- Er2O2S [P-3m1]: r²SCAN (remark: 4f levels left out) energy above hull 0.0 meV/atom, density 8.38 g/cm³ [expt.: density = 8.16 g/cm³ (X-ray)]
- Cd2AsBr [I-42d]: r²SCAN+rVV10 energy above hull 48 meV/atom, cohesive energy 2.24 eV/atom, density 5.15 g/cm³